We ran HSE06 (relaxed in HSE06) on F on O's site in amorphous In-Ga oxide (In:Ga = 2:1) (Fermi level at the conduction band minimum, against ½F2 and ½O2) (remark: a learned potential made the glass; not checked against measurements) and found that its standard deviation over sites of the formation energy (charge +1) is 0.36 eV.
When F on O's site in monoclinic ZrO2 (P21/c) (charge 0, spin 1/2, on the O site with 3 Zr at a mean 2.09 Å, about C1 symmetry, nucleus: Zr with 7 O at 2.08 to 2.27 Å, 3.25 Å from the atom with the most spin) is calculated with DD-PBE0 on HSE06 geometries (remark: not checked against measurements), the quadrupole coupling eQVzz/h of ⁹¹Zr is -15.4 MHz.